crystal  space group  system  theory  remark  result
HfN4Nb2Ti  P2/m, No. 10  +1.5% (001) biaxial strain  LAK  -  density of states within about 0.2 eV of the Fermi energy 0.408 states/eV per atom; energy relative to the unstrained structure 6.876 meV/atom; avg. in-plane stress (+ = tension) 6.524 GPa
AgAuTe  Cmcm  -  PET-OMat-S (machine-learned potential)  doubtful: it relaxed to a cell whose proportions differ from the given one's by over 8%; without LO-TO splitting  highest phonon wavenumber at q = 0 (without LO–TO splitting) 183 cm^-1
HgP4Pb3V  P-43m, No. 215  pressure: 8 GPa  PBEsol  -  average volume per atom 23.8 A^3/atom
Ni3SeO6  R3  -0.5% biaxial strain in the (10-10) plane  PBEsol  not the ground state  maximum spin magnetic moment on a single atom 1.541 μB; energy relative to the unstrained structure 0.487 meV/atom; avg. in-plane stress (+ = tension) -1.560 GPa